First-principles data

| formula | case | functional | remark | atoms-in-molecules (AIM) net molecular charge [e] | spin moment on the molecule normalized to the free-molecule value | intramolecular bond distance [Å] | largest single-atom displacement of the glass network [Å] | strain energy stored in the glass [eV] |
|---|---|---|---|---|---|---|---|---|
| SiO2 (amorphous) | one triplet O2 molecule, at one cell's bottleneck, in a ring of 7 Si and 7 O atoms, centred 2.25 Å from the nearest atom of the undisturbed glass, closest contact O to O 2.52 Å, at the transition state | r2SCAN+rVV10 | a learned potential made the glass; the search can miss sites where the gas takes an electron or reacts | -0.03 | 0.98 | 1.223 | 0.26 | 0.21 |